Computed values

According to PET-OMat-S (machine-learned potential), HgSeTeZn (R3m, rhombohedral) has a G$_{Hill}$ of 16.60 GPa, a Hill-averaged Young's modulus of 43.86 GPa, an elastic constant C$_{11}$ of 64.06 GPa, an elastic constant C$_{12}$ of 27.89 GPa, an elastic constant C$_{13}$ of 26.50 GPa and an elastic constant C$_{33}$ of 78.61 GPa. At the PET-OMat-S+D3(BJ) (machine-learned potential) level, the yttrium scandium indium nitride YScIn$_2$N$_4$ (P2/m, monoclinic) shows a G$_{Hill}$ of 94.26 GPa, a Hill-averaged Young's modulus of 239.3 GPa, a polycrystalline Poisson's ratio ν (Hill average) of 0.269, a polycrystalline longitudinal sound velocity of 6.611 km/s, a S-wave velocity of the polycrystalline material of 3.715 km/s and a Debye temperature Θ$_D$ from the average sound velocity of 526.8 K. At the PET-OMAD-S (machine-learned potential) level, the gold scandium sulfide AuScS$_2$ (R$\bar{3}$m, rhombohedral) shows a G$_{Hill}$ of 16.53 GPa, a Hill-averaged Young's modulus of 45.76 GPa, an elastic constant C$_{11}$ of 70.72 GPa, an elastic constant C$_{12}$ of 33.74 GPa, an elastic constant C$_{13}$ of 62.95 GPa and an elastic constant C$_{33}$ of 258.9 GPa. According to PET-MAD-S 1.6 (machine-learned potential), the titanium niobium gallium carbide TiNbGaC (P6$_3$mc, hexagonal) has a G$_{Hill}$ of 110.8 GPa, a Hill-averaged Young's modulus of 269.4 GPa, an elastic constant C$_{11}$ of 284.0 GPa, an elastic constant C$_{12}$ of 78.66 GPa, an elastic constant C$_{13}$ of 99.48 GPa and an elastic constant C$_{33}$ of 302.3 GPa. According to PET-OMAD-S (machine-learned potential), K$_2$SSe$_3$Tl$_2$ (Fmm2, orthorhombic) has a G$_{Hill}$ of 10.46 GPa, a Hill-averaged Young's modulus of 27.04 GPa, a highest zone-center phonon frequency of the computed cell of 255.7 cm^-1, a KTlSe$_2$–KTlS$_2$ mixing energy (I4/mcm endmembers as reference) of 3.664 meV/atom, a polycrystalline Poisson's ratio ν (Hill average) of 0.293 and a polycrystalline longitudinal sound velocity of 2.510 km/s. According to PET-OMAD-S (machine-learned potential), Hg$_3$SSe$_2$TeZn (Pmm2, orthorhombic) has a G$_{Hill}$ of 14.82 GPa, a Hill-averaged Young's modulus of 40.49 GPa, a highest zone-center phonon frequency of the computed cell of 250.9 cm^-1, a Hg$_4$SSe$_2$Te–Zn$_4$SSe$_2$Te mixing energy (Pmm2 endmembers as reference) of 5.384 meV/atom, a polycrystalline Poisson's ratio ν (Hill average) of 0.366 and a polycrystalline longitudinal sound velocity of 3.061 km/s. At the PET-MAD-S 1.6 (machine-learned potential) level, the barium strontium chloride BaSr$_3$Cl$_8$ (Pm$\bar{3}$m, cubic) shows a G$_{Hill}$ of 14.05 GPa, a Hill-averaged Young's modulus of 37.43 GPa, a highest zone-center phonon frequency of the computed cell of 214.2 cm^-1, a SrCl$_2$–BaCl$_2$ mixing energy (Fm$\bar{3}$m endmembers as reference) of 5.494 meV/atom, a polycrystalline Poisson's ratio ν (Hill average) of 0.332 and a polycrystalline longitudinal sound velocity of 4.173 km/s. According to rVV10, Hf$_3$PtSe$_6$Te$_2$ (P2/m, monoclinic) has a G$_{Hill}$ of 18.25 GPa, a Hill-averaged Young's modulus of 46.14 GPa and a polycrystalline Poisson's ratio ν (Hill average) of 0.264. According to PET-MAD-S 1.6 (machine-learned potential), the Y-Zr-Cu-Ga compound YZrCu$_2$Ga$_2$ (P$\bar{6}$m2, hexagonal) has a G$_{Hill}$ of 58.48 GPa, a Hill-averaged Young's modulus of 145.3 GPa, an elastic constant C$_{11}$ of 185.2 GPa, an elastic constant C$_{12}$ of 66.31 GPa, an elastic constant C$_{13}$ of 55.02 GPa and an elastic constant C$_{33}$ of 135.7 GPa. According to PET-MAD-S 1.6 (machine-learned potential), La$_3$Lu$_2$S$_3$Se$_3$Y (Cm, monoclinic) has a G$_{Hill}$ of 37.82 GPa, a Hill-averaged Young's modulus of 98.16 GPa, a highest zone-center phonon frequency of the computed cell of 271.6 cm^-1, a LaYSeS–LaLuSeS mixing energy (R3m endmembers as reference) of 0.703 meV/atom, a polycrystalline Poisson's ratio ν (Hill average) of 0.298 and a polycrystalline longitudinal sound velocity of 4.398 km/s. According to PET-OMat-S (machine-learned potential), the indium chromium nickel oxide In$_3$Cr$_2$NiO$_6$ (C2/m, monoclinic) (remark: not the ground state) has a G$_{Hill}$ of 60.26 GPa, a Hill-averaged Young's modulus of 155.7 GPa, a highest zone-center phonon frequency of the computed cell of 595.5 cm^-1, an InCrO$_2$–InNiO$_2$ mixing energy (R$\bar{3}$m endmembers as reference) of -24.39 meV/atom, a polycrystalline Poisson's ratio ν (Hill average) of 0.291 and a polycrystalline longitudinal sound velocity of 5.686 km/s. According to PET-OMat-S (machine-learned potential), MoNb2Ru3 (P4/mmm) has a G$_{Hill}$ of 55.33 GPa, a Hill-averaged Young's modulus of 153.9 GPa, an elastic constant C$_{11}$ of 324.2 GPa, an elastic constant C$_{12}$ of 175.3 GPa, an elastic constant C$_{13}$ of 193.9 GPa and an elastic constant C$_{33}$ of 331.8 GPa.